DFT results

1. Ni$_{2}$InTe$_{3}$ in P$\bar{3}$m1: r²SCAN+rVV10 average Bader charge of Ni -0.05 e, average Bader charge of In 0.55 e, average Bader charge of Te -0.15 e
2. Nb$_{3}$WMo$_{6}$ in P2$_{1}$/m: r²SCAN average Bader charge of Nb 0.62 e, average Bader charge of W -0.16 e, average Bader charge of Mo -0.28 e
3. Y$_{3}$Mg$_{3}$PdCuAl in P$\bar{6}$: r²SCAN average Bader charge of Y 1.51 e, average Bader charge of Mg 1.27 e, average Bader charge of Pd -2.81 e, average Bader charge of Cu -3.02 e, average Bader charge of Al -2.51 e
4. Zr$_{2}$MoCu in Fm$\bar{3}$m: r²SCAN average Bader charge of Zr 1.20 e, average Bader charge of Mo -1.43 e, average Bader charge of Cu -0.96 e
5. KZrSnF$_{7}$ in Pmna: r²SCAN average Bader charge of K 0.92 e, average Bader charge of Zr 2.89 e, average Bader charge of Sn 1.62 e, average Bader charge of F -0.78 e
6. NiP$_{2}$S$_{6}$ in C2: r²SCAN+rVV10 average Bader charge of Ni 0.77 e, average Bader charge of P 1.25 e, average Bader charge of S -0.55 e
7. Sr$_{2}$Pd$_{4}$Ge$_{3}$As in P$\bar{4}$m2: r²SCAN average Bader charge of Sr 1.42 e, average Bader charge of Pd -0.62 e, average Bader charge of Ge 0.00 e, average Bader charge of As -0.38 e
8. NaLiSn2S4 in Fmm2: r²SCAN average Bader charge of Na 0.86 e, average Bader charge of Li 0.89 e, average Bader charge of Sn 1.27 e, average Bader charge of S -1.07 e
9. LiPdGa$_{2}$ in Fm$\bar{3}$m: r²SCAN average Bader charge of Li 0.85 e, average Bader charge of Pd -1.03 e, average Bader charge of Ga 0.09 e
10. Cs$_{2}$SnO$_{2}$ in P2$_{1}$2$_{1}$2$_{1}$: r²SCAN+rVV10 average Bader charge of Cs 0.79 e, average Bader charge of Sn 1.17 e, average Bader charge of O -1.37 e
11. Ba6Ag2As in P21/c: r²SCAN average Bader charge of Ba 0.89 e, average Bader charge of Ag -1.70 e, average Bader charge of As -1.95 e
12. Sr2Ag5Ga3 in P-4m2: r²SCAN average Bader charge of Sr 1.41 e, average Bader charge of Ag -0.41 e, average Bader charge of Ga -0.25 e
13. YPd15Sb4 in P4/mmm: r²SCAN average Bader charge of Y 1.74 e, average Bader charge of Pd -0.28 e, average Bader charge of Sb 0.62 e
14. RhInGa in Pnma: r²SCAN average Bader charge of Rh -0.92 e, average Bader charge of In 0.56 e, average Bader charge of Ga 0.35 e
15. Ba2InAlTe5 in Cmc21: r²SCAN+rVV10 average Bader charge of Ba 1.40 e, average Bader charge of In 0.91 e, average Bader charge of Al 1.97 e, average Bader charge of Te -1.14 e
16. SrAg3Al3 in P21/m: r²SCAN average Bader charge of Sr 1.36 e, average Bader charge of Ag -0.98 e, average Bader charge of Al 0.53 e